Q: What does PBE give for cubic TiTaRuCu (F-43m, No. 216) (under an applied pressure of 2 GPa)?
A: The frequency of the lowest Γ-point optical mode (negative values denote imaginary frequencies) is 122.6 1/cm.